DFT results

- Zr5K4O12 (space group P-3m1): DFT (r2SCAN) theoretical density 4.34 g cm⁻³, decomposition energy ΔEd (compound minus competing phases) -27 meV/atom, E_coh per atom 6.32 eV atom⁻¹
- VBa2N3 (space group Cmce): DFT (r2SCAN) theoretical density 5.51 g cm⁻³, decomposition energy ΔEd (compound minus competing phases) -181 meV/atom, E_coh per atom 5.14 eV atom⁻¹
- gamma-AgI: DFT (r2SCAN) theoretical density 5.48 g cm⁻³, decomposition energy ΔEd (compound minus competing phases) -81 meV/atom, E_coh per atom 2.37 eV atom⁻¹; vs expt.: density 5.67 g/cm³ (sphalerite); AgI (phase not stated): cohesive energy 453.23 kJ/mol (enthalpy of atomisation at 298.15 K)
- CuRbO (space group I4/mmm): DFT (r2SCAN) theoretical density 4.19 g cm⁻³, decomposition energy ΔEd (compound minus competing phases) -56 meV/atom, E_coh per atom 3.55 eV atom⁻¹
- Mo2Pr2C3 (space group P21/c): DFT (r2SCAN) theoretical density 7.52 g cm⁻³, decomposition energy ΔEd (compound minus competing phases) -49 meV/atom, density of states at the Fermi level 0.36 per eV per atom
- Sm3La (space group P63/mmc): DFT (r2SCAN) theoretical density 6.82 g cm⁻³, density of states at the Fermi level 1.27 per eV per atom
- Sm4BaSi3O12Se (space group P-6): DFT (r2SCAN) theoretical density 6.19 g cm⁻³, decomposition energy ΔEd (compound minus competing phases) 30 meV/atom; vs expt.: Sm4BaSi3O12Se (hexagonal, P63/m): density 6.287 g/cm³ (single crystal, 153 K, calculated from X-ray cell)
- Co7Ti2 (space group Fmmm): DFT (r2SCAN) theoretical density 7.83 g cm⁻³, decomposition energy ΔEd (compound minus competing phases) 36 meV/atom, E_coh per atom 4.87 eV atom⁻¹, density of states at the Fermi level 0.85 per eV per atom
- Al4Co3 (space group R-3m): DFT (r2SCAN) theoretical density 5.32 g cm⁻³, decomposition energy ΔEd (compound minus competing phases) 100 meV/atom, E_coh per atom 4.47 eV atom⁻¹, density of states at the Fermi level 0.63 per eV per atom
- TlPd9Ti2 (space group P4/mmm): DFT (r2SCAN) theoretical density 11.33 g cm⁻³, decomposition energy ΔEd (compound minus competing phases) -2 meV/atom, E_coh per atom 4.57 eV atom⁻¹, density of states at the Fermi level 0.29 per eV per atom
- Ti5Cr (space group Cmmm): DFT (r2SCAN) theoretical density 4.74 g cm⁻³, decomposition energy ΔEd (compound minus competing phases) 56 meV/atom, E_coh per atom 4.43 eV atom⁻¹, density of states at the Fermi level 0.84 per eV per atom
- Bi12GeO20 (space group I23): r2SCAN+rVV10 theoretical density 9.31 g cm⁻³, decomposition energy ΔEd (compound minus competing phases) -21 meV/atom, E_coh per atom 4.20 eV atom⁻¹; vs expt.: density 9.239 g/cm³
- Pt5Ir (space group P-3m1): DFT (r2SCAN) theoretical density 21.39 g cm⁻³, decomposition energy ΔEd (compound minus competing phases) 27 meV/atom, E_coh per atom 5.89 eV atom⁻¹, density of states at the Fermi level 1.62 per eV per atom
- AgSrP (space group P63/mmc): DFT (r2SCAN) theoretical density 5.37 g cm⁻³, decomposition energy ΔEd (compound minus competing phases) -56 meV/atom, E_coh per atom 3.57 eV atom⁻¹
- Zn5Ca2Ge3 (space group Ibam): r2SCAN+rVV10 theoretical density 5.65 g cm⁻³, decomposition energy ΔEd (compound minus competing phases) 5 meV/atom, E_coh per atom 2.90 eV atom⁻¹, density of states at the Fermi level 0.15 per eV per atom
- GaAsO4 (space group Cmmm): DFT (r2SCAN) theoretical density 6.06 g cm⁻³, E_coh per atom 4.46 eV atom⁻¹; vs expt.: GaAsO4 (hexagonal, P3121): density 4.2 g/cm³ (calculated from X-ray cell)
- Al2MgTe4 (space group I-4): DFT (r2SCAN) theoretical density 4.24 g cm⁻³, decomposition energy ΔEd (compound minus competing phases) -12 meV/atom, E_coh per atom 3.28 eV atom⁻¹
- Ta2Zn4O9 (space group P-3c1): DFT (r2SCAN) theoretical density 7.77 g cm⁻³, decomposition energy ΔEd (compound minus competing phases) 31 meV/atom, E_coh per atom 5.46 eV atom⁻¹
- WSc6La17O36 (space group P1): hybrid DFT (HSE06) theoretical density 5.83 g cm⁻³, decomposition energy ΔEd (compound minus competing phases) 93 meV/atom
- ThB2C (space group R-3m): DFT-PBEsol theoretical density 9.12 g cm⁻³, decomposition energy ΔEd (compound minus competing phases) -28 meV/atom, density of states at the Fermi level 0.19 per eV per atom
- Ni6ZnGa8 (space group Pm-3m): DFT (r2SCAN) theoretical density 8.46 g cm⁻³, decomposition energy ΔEd (compound minus competing phases) 122 meV/atom, E_coh per atom 3.76 eV atom⁻¹, density of states at the Fermi level 0.35 per eV per atom
- GaNb5C2 (space group Immm): DFT (r2SCAN) theoretical density 7.99 g cm⁻³, decomposition energy ΔEd (compound minus competing phases) 203 meV/atom, E_coh per atom 6.66 eV atom⁻¹, density of states at the Fermi level 0.34 per eV per atom
- Fe3LaSr2O9 (space group P-3m1): DFT (r2SCAN) theoretical density 6.02 g cm⁻³, decomposition energy ΔEd (compound minus competing phases) -3 meV/atom, E_coh per atom 5.60 eV atom⁻¹
- ordered Hf0.25Ti0.75N (space group Cmmm): DFT (LDA) theoretical density 8.14 g cm⁻³, decomposition energy ΔEd (compound minus competing phases) 32 meV/atom, density of states at the Fermi level 0.40 per eV per atom